Calculations on a freestanding (011)-oriented HfO2 thin film 8 cation layers thick, cut from the ferroelectric orthorhombic Pca2_1 phase (polar axis c, with 4 H2O taken up on each face and 1 × (H⁺ taken off on the positive face and H⁺ added on the negative face) per 37 Å² cell) with one-shot HSE06 on r2SCAN+rVV10 orbitals and geometries (remark: not checked against measurements) yield a surface energy σ (mean of both faces, relative to the crystal and free H2O at 0 K) of -0.3 J/m² and an E_rel w.r.t. monoclinic P21/c bulk and H2O(g) at 0 K of -22.2 meV per cation. Calculations on a free-standing (100) film of 4 cation layers cut from polar orthorhombic (Pca21) Hf0.5Zr0.5O2 (polar axis c, Hf and Zr in alternate planes, with 2 H2O taken up on each face per 26 Å² cell) with HSE06 on r2SCAN+rVV10 geometries (remark: the same calculation in r2SCAN+rVV10 missed its lab check) yield a surface energy σ (mean of both faces, relative to the crystal and free H2O at 0 K) of 0.0 J/m².